Simulation summary

formula & case & theory & distance from the Sc atom to its nearest neighbour, Se (charge +1) [Å] & displacement of the Sc atom from the lattice site (charge +1) [Å] & distance from the Sc atom to its nearest neighbour, Se (charge 0) [Å] & displacement of the Sc atom from the lattice site (charge 0) [Å] & distance from the Sc atom to its nearest neighbour, Se (charge -1) [Å] & displacement of the Sc atom from the lattice site (charge -1) [Å] \\
\hline
α-germanium selenide & scandium replacing germanium & DD-RSH-CAM & 2.67 & 0.41 & 2.66 & 0.43 & 2.61 & 0.46 \\